Simulation summary

Ni6Ga8Al (space group #148); hybrid DFT (HSE06); mean density of states in a window of roughly ±0.4 eV centred on E_F: 0.222 states/eV per atom
Nb4GaC2P (space group #187); HSE12; mean density of states in a window of roughly ±0.4 eV centred on E_F: 0.284 states/eV per atom
Au2Ag (space group #62); OFR2; mean density of states in a window of roughly ±0.4 eV centred on E_F: 0.273 states/eV per atom
Sr8AsP5 (space group I-4), neutral Sr vacancy (site 2 of 2), 28-atom cell; r2SCAN+SOC; mean density of states in a window of roughly ±0.4 eV centred on E_F: 0.899 states/eV per atom
ScMoB2 (space group #38), V_{Mo}^0 center, 28-atom cell; r2SCAN+SOC; mean density of states in a window of roughly ±0.4 eV centred on E_F: 0.472 states/eV per atom
Zr2V3Ru (space group #194); hybrid DFT (HSE06); mean density of states in a window of roughly ±0.4 eV centred on E_F: 0.670 states/eV per atom
La2AlSi2 (space group #127), V_{Al}^0 center, 30-atom cell; DFT (r2SCAN); mean density of states in a window of roughly ±0.4 eV centred on E_F: 0.401 states/eV per atom
Ge3SiC (space group Cm); DFT (PBEsol); mean density of states in a window of roughly ±0.4 eV centred on E_F: 0.078 states/eV per atom
PtPd9Au2 (space group P4/mmm), neutral Pd vacancy (site 1 of 4), 24-atom cell; hybrid DFT (HSE06); mean density of states in a window of roughly ±0.4 eV centred on E_F: 0.940 states/eV per atom
C14 Laves phase TiCr2, Pd_{Cr} center (6-fold site), 1 in 24; HSE12s; mean density of states in a window of roughly ±0.4 eV centred on E_F: 0.499 states/eV per atom
AgCu8Se6 (space group #148), S_{Se} center, 1 in 12; vdW-DF2; mean density of states in a window of roughly ±0.4 eV centred on E_F: 0.546 states/eV per atom
ScCu2Ga3 (space group #191); DFT (PBEsol); mean density of states in a window of roughly ±0.4 eV centred on E_F: 0.303 states/eV per atom